First-principles data

Formula & Symmetry & System & Functional & Remark & Result \\
\hline
a free-standing (10-10) film of 6 cation layers cut from wurtzite (P63mc) AlN & - & 2×1 cell, with 4 H2O taken up on each face per 31 Å² cell & r²SCAN+rVV10 & not checked against measurements & surface stress f along the 6.20 Å cell axis (f > 0 for tension) 0.76 N/m; surface stress τ transverse to the 6.20 Å unit-cell edge (τ > 0 tensile) 0.26 N/m; absolute value of the shear surface stress τ$_{xy}$ with x parallel to the 6.20 Å lattice vector 0.00 N/m \\
H substitutional at the Se site of freestanding single-layer 1T-SnSe$_{2}$ & - & - & HSE06 & a carrier spreads over the cell; such sites, shapes and spins missed their lab check & total spin magnetization for charge state 0 1 μ_B; d$_{NN}$(H–Sn), q = 0 1.76 Å; Q$_{B}$(H) at q = 0 -0.38 e \\
beta-Ga$_{2}$O$_{3}$ & No. 12 & C$_{\mathrm{O}}$-Ga$_{\mathrm{i}}$ associate, charge state +1, 3-fold coordinated O site and 4-fold coordinated Ga site, C1 symmetry but close to Cs & RPBE at r²SCAN's lattice & - & average C–Ga bond length over 2 bonds to the defect C 1.850 Å \\
(La, Ga) co-substituted perovskite CaTiO$_{3}$ (1 La on Ca sites and 1 Ga on Ti sites per 8 formula units) & - & one quasi-random realization, no residual stress & HSE06 on r²SCAN+rVV10 geometries & not checked against measurements & ΔE$_{f}$ w.r.t. 0.875 CaTiO$_{3}$ + 0.125 LaGaO$_{3}$ (both perovskite) 6.5 meV per formula unit \\
(0001) face of beta-Si$_{3}$N$_{4}$ carrying 6.0 NH$_{2}$ sites and 6.0 NH sites per nm² & - & band of the antisymmetric N-H stretch of NH2 bonded to Si (2 modes per cell) at the reacting site after the step N-H* + Hf(NEtMe)4 → N-Hf(NEtMe)3* + HNEtMe, cell area 1.5 nm² & PBEsol & the product may have lower forms & ⟨d⟩ of the stretching bonds 1.023 Å \\
gas-phase reaction TiMe4 + NH3 → TiMe3(NH2) + CH4 & - & - & CCSD(T)//PBE0-D3(BJ) & not checked against measurements; the barrier from the reactants' complex may be much higher & apparent enthalpy barrier of the single step at 298 K, relative to infinitely separated reactants 48.3 kJ mol⁻¹ \\
gaseous Ta(NtBu)(NH2)2⁻ & - & singlet, anion of: diamido(tert-butylimido)tantalum & ωB97X-D3(BJ) & - & shortest center-to-ligand Ta-N distance 1.789 Å; center-to-ligand d$_{max}$(Ta–N) 2.031 Å; smallest N–Ta–N bond angle 114 °; maximum N-Ta-N angle 133 ° \\
Hf$_{0.5}$Zr$_{0.5}$O$_{2}$ (Pca2₁) doped with Ge at 6.25% of the cation sublattice & - & ε$_{xx}$ = ε$_{yy}$ = +3% referred to the polar phase's (001) plane, this phase's own lowest-energy orientation, one SQS realization, Hf$_{15}$Zr$_{15}$Ge$_{2}$O$_{64}$ & LDA & not checked against measurements; the best-oriented polar phase is strongly distorted & pseudocubic short-axis length 4.886 Å; intermediate edge length of the pseudocubic cell 5.126 Å; longest pseudocubic lattice parameter 5.371 Å \\